Crystal, Symmetry, Method, Result
ordered Ba0.5Sr0.5AgSb0.5As0.5, "C2/m, #12", HSE, mean distance from Sb to its 3 nearest neighbours 2.782 Å; mean distance from As to its 3 nearest neighbours 2.668 Å
YSbS3, P21/m, r²SCAN, mean distance from Sb to its 3 nearest neighbours 2.544 Å
ordered Ba0.5Sr0.5AgSb0.25As0.75, "Cm, #8", HSE, mean distance from Sb to its 3 nearest neighbours 2.749 Å; mean distance from As to its 3 nearest neighbours 2.671 Å